First-principles data

formula, symmetry, method, worst-axis ρ_0λ [×10⁻¹⁶ Ω m²]
Cu3GaSr2, Fmmm, r2SCAN meta-GGA, 44.6
CrMo2Pd8, C2/m, r2SCAN meta-GGA, 21.3
CaRuRh2Ga4, R-3m, r2SCAN meta-GGA, 85.1
S3Sr2Y, P-3m1, r2SCAN meta-GGA, 133